1. orthorhombic yttrium indium oxide (space group #62): r2SCANh total magnetic moment per atom 0.00 μB/atom
2. tetragonal PaLaO4 (space group #88): HSE06 hybrid DFT total magnetic moment per atom 0.00 μB/atom